Simulation summary

crystal; space group; system; functional; remark; density of states at the Fermi level [states/(eV atom)]
WSi2 (tungsten disilicide); I4/mmm; free-standing 1.95 nm thick (001) film, 15 atomic layers, both faces Si-terminated and cut 1.29 Å above the next W layer; PBEsol + non-self-consistent spin-orbit coupling on rescaled r2SCAN geometries; -; 0.252
Cu (copper); Fm-3m; free-standing 1.68 nm diameter [100] nanowire, 69 atoms per repeat; PBEsol on rescaled r2SCAN geometries; -; 0.330
Mo; Im-3m; randomly placed Al atoms on Mo sites, 3.0 per 100 lattice sites; LDA on PBEsol geometries; -; 0.56
RhAl; Pm-3m; randomly placed Cl atoms on Rh sites, 6.1 per 100 lattice sites, or 12% of the Rh sites; PBEsol; many defects may have changed form on relaxing; 0.26